NaICl4 (I4/mcm, #140), ion: Na, by: vacancy, directions: 1 | a learned potential (on structures that it relaxed and DFT didn't) | E_m(V_Na) along the lowest-barrier path (MLIP): 0.60 eV